We ran PBE+D3 on BiSbS₂I₂ [Pmc2₁] and found that its computed electronic band gap is 1.5 eV.
When a (110) slab of Nb (about 12 Å thick) is calculated with PBEsol, the density of states within about 0.2 eV of the Fermi energy is 1.425 states/eV per atom.
When O substituting for N (site 2 of 6) in ScAlN2 [P3m1] (1 in 18) is calculated with r2SCAN, the length of lattice vector a is 3.297 Å, the lattice parameter c is 15.69 Å, the ⟨d⟩ from the doped site to its 4 NNs is 2.015 Å and the per-atom volume change ΔV/V0 is -0.595 %.
When the (001) surface of pyrite-type PtSb2 [Pa-3] (9.8 Å film) is calculated with PBE, the nearest-neighbor distance averaged over all atoms is 2.652 Å, the distance between the top and bottom atomic planes of the slab is 8.002 Å and the shortest interatomic distance d_min is 2.641 Å.
We ran LDA on a (100) film of CaN2 (about 9 Å thick, with Mg for the outermost Ca) and found that its work function is 3.1 eV.
We ran PBE on Sn substituting for Si in Co3NiSi8 [Pm-3m] (1 in 16) and found that its density of states within about 0.4 eV of the Fermi energy is 0.255 states/eV per atom.
We ran PBE on a neutral missing S atom (v_S) (site 10 of 12) in ordered CaHf₀.₇₅Zr₀.₂₅S₃ [Pm] (40-atom cell, from the pure elements) (remark: doubtful: it includes the strain energy of another functional's geometry) and found that its defect formation energy is 3.5 eV.
We ran LDA on Mg₃Cu₅(010) [Amm2] (12.0 Å film) (remark: doubtful: it includes the strain energy of another functional's geometry) and found that its surface energy γ is 1.7 J/m2.